Calculated properties

SnNb2O6 (C2/c) was studied in hybrid DFT (HSE06), where its energy of formation equals -2.43 eV/atom.

trigonal LuSnSbO6 (P312, #149) was studied in DFT (PBEsol), where its energy of formation equals -2.16 eV/atom.

KBe2(BO3)F2 (R32) was studied in r²SCAN+rVV10, where its energy of formation equals -3.07 eV/atom.

Within r²SCAN+U, tetragonal Cu3MgO4 (P42/m, #84) is found to have an energy of formation of -1.28 eV/atom.

Within DFT (r2SCAN), tetragonal HfTa2N (P4/nmm, #129) is found to have an energy of formation of -0.91 eV/atom.

Within DFT (r2SCAN), inverse Heusler Fe2RhGe is found to have an energy of formation of -0.22 eV/atom.

triclinic Cu2ZnGeTe2S2 (P1, #1) was studied in r²SCAN+rVV10, where its energy of formation equals -0.35 eV/atom.

tetragonal PtVO4 (I41md, #109) was studied in DFT (r2SCAN), where its energy of formation equals -1.66 eV/atom.

Within DFT (r2SCAN), NaSr7 (Fm-3m) is found to have an energy of formation of 0.03 eV/atom.

Within DFT (r2SCAN), CoNi6Al (Fm-3m) is found to have an energy of formation of -0.20 eV/atom.

Within r²SCAN+rVV10, Bi2Al4O9 (Pbam) is found to have an energy of formation of -2.71 eV/atom.

Within DFT (r2SCAN), Ta3W5 (R-3m) is found to have an energy of formation of -0.10 eV/atom.

Within DFT (r2SCAN), tetragonal YCu4Zn4Ga4 (I4/mmm, #139) is found to have an energy of formation of -0.29 eV/atom.

Within hybrid DFT (HSE06), orthorhombic KGaSb4 (Pnma, #62) is found to have an energy of formation of -0.30 eV/atom.

monoclinic CoRhS4 (P21/c, #14) was studied in DFT (r2SCAN), where its energy of formation equals -0.51 eV/atom.

Within DFT (r2SCAN), CaCdGe (P-62m) is found to have an energy of formation of -0.58 eV/atom.